| crystal | symmetry | theory | formation energy [eV per atom] |
|---|---|---|---|
| rhombohedral NbSCl | R3m, No. 160 | GGA-PBEsol | -1.29 |
| GdBi2O4Br | P4/mmm | r²SCAN | -2.13 |
| tetragonal Mn2KN2 | I4/mmm, No. 139 | r²SCAN | -0.44 |
| triclinic MoNaO3 | P-1, No. 2 | r2SCAN+U | -2.05 |
| hexagonal TlY2 | P63/mmc, No. 194 | r²SCAN | -0.40 |
| triclinic Nb2Co6Ba8O23 | P1, No. 1 | r2SCAN+U | -2.39 |
| orthorhombic TiAgO2F | Pnma, No. 62 | r²SCAN | -2.38 |
| triclinic WVFeO7 | P-1, No. 2 | r2SCAN+U | -2.08 |
| rhombohedral WLiCl6 | R3, No. 146 | r²SCAN | -1.30 |
| tetragonal HfBeCs2O4 | I-4, No. 82 | r²SCAN | -2.67 |
| trigonal TiCeS2 | P-3m1, No. 164 | GGA-PBE | -1.54 |
| tetragonal Ir2OsFeMn6 | I41md, No. 109 | r²SCAN | -0.23 |
| tetragonal ZnCu2Cl4 | I-42m, No. 121 | r2SCAN+rVV10 | -0.94 |
| La2AlO3N | I4mm | HSE | -2.88 |
| orthorhombic AuAg4SbTe4 | Cmc21, No. 36 | r2SCAN+rVV10 | -0.04 |
| LiCaSb | Pnma | r2SCAN+rVV10 | -1.11 |